Simulation summary

With ωB97X-D3(BJ), we obtain for the gas-phase oxidative addition Rh(EtCp) + HF → RhH(EtCp)F a Hirshfeld charge at the Rh center of the product of 0.36 e.